{"formula": "HfO₄Si", "sg": "I4₁/amd", "case": "complex formed by a B substitutional on Si and a La substitutional on Hf, charge 0, Cs symmetry, local vibrational mode: the 2nd highest of 3", "xc": "PBEsol at r²SCAN's lattice", "remark": "its lab check passed, but had no case like this; may lie within the host's longitudinal optical band", "harmonic wavenumber [cm-1]": 1147}